Simulation summary

crystal, symmetry, case, method, remark, result
Ca₆CoNiMn₂O₁₂, R32, -, PBEsol, not the ground state, net moment 0.5 μB/atom
hafnium aluminum germanide (Hf₄AlGe₇), C2, "Zn at the Al position (Zn_Al), site fraction 1/4", HSE06, -, substitution energy 0.4 eV
Cu3Au-type Sc₃In, -, -, PBEsol, -, density of states within about 0.4 eV of the Fermi level 1.426 states/eV per atom
Sc4PS4, I4/m, -, MACE-MPA-0 (machine-learned potential), -, bulk modulus 67 GPa
ZrRuPdGa, I-4m2, "neutral Zr vacancy, 32-atom cell", HSE06, -, density of states within about 0.4 eV of the Fermi level 0.328 states/eV per atom
CoCu2Al4, R-3m, -, r2SCAN, -, density of states within about 0.2 eV of the Fermi level 0.407 states/eV per atom; spin polarisation near the Fermi level -25.97 %; largest spin moment on one atom 1.095 μB
scandium gallium aluminum nitride (Sc₃GaAl₂N₆), P3̄m1, "neutral Sc vacancy (V_Sc) (site 2 of 2), 48-atom supercell", r2SCAN, "doubtful: the moment doesn't fit the electron count, so bands are partly filled on this k-mesh", theoretical widest gap near the Fermi level 1.391 eV; theoretical gap between filled and empty levels 0.000 eV
RbTlS, P3m1, "(11-20) surface, 10.7 Å film", BLYP+D3, -, ionization energy 3.2 eV
Mg₂Zn₄Se₄TeS, Cm, -, PBEsol, -, volume 24 Å³/atom
Mg₂Sn₂GeO₈(100) surface, C2/m, 15.0 Å thick film, HSE06, -, theoretical smallest direct gap 4.373 eV
Ni₃CuAl₂ intermetallic, Cmmm, "(100) surface plane, 3.5 Å thick film", HSE06, "doubtful: the k-mesh, or the interpolation on it, may be too coarse", work function 4.5 eV
AuN₂Se, P1̄, -, LDA, -, theoretical band gap 1.2 eV
copper molybdenum selenide (Cu₂MoSe₄), -, "vanadium at the Mo position in a sheet, site fraction 1/4", PBEsol, -, work function 5.4 eV
NaCl-type yttrium antimonide(001) surface, -, 9.2 Å thick film, r2SCAN+rVV10, -, density of states within about 0.2 eV of the Fermi level 0.092 states/eV per atom
zirconium gallium selenide (ZrGaSe), P4/nmm, -, MACE-MPA-0 (machine-learned potential), -, volume 20 Å³/atom
palladium telluride (Pd₈Te), I4/mmm, -, r2SCAN, -, volume 16 Å³/atom
germanium carbide, P2/m, "2D form, 1L", HISS, -, theoretical band gap 0.8 eV
VPd₉Zn₂ intermetallic, P4/mmm, "neutral Pd vacancy (Vac_Pd) (site 3 of 4), 48-atom supercell", r2SCAN, -, density of states within about 0.4 eV of the Fermi level 0.824 states/eV per atom
tantalum aluminum germanide (Ta₄AlGe), I422, -, PET-OMAD-S (machine-learned potential), without LO-TO splitting, top optical phonon 416 cm-1
La₃Co₂Si₂N₃, I4/mmm, -, optPBE-vdW, -, density of states within about 0.2 eV of the Fermi level 0.400 states/eV per atom
InGaAl4Sb6, Pm, "Tl substituting for In, 1 in 4", PBEsol, -, substitution energy 0.6 eV
lanthanum zinc aluminum germanide (La₂Zn₃AlGe₄), C222, "Ni at the Ge position (Ni_Ge) (site 1 of 3), site fraction 1/12", r2SCAN+rVV10, -, density of states within about 0.4 eV of the Fermi level 0.332 states/eV per atom
indium gallium aluminum arsenide (In₃GaAl₂As₆), Cm, -, HSE12s, -, theoretical band gap 1.3 eV
MgZr3Ti2, P4/mmm, -, r2SCAN+SOC, -, density of states within about 0.2 eV of the Fermi level 1.007 states/eV per atom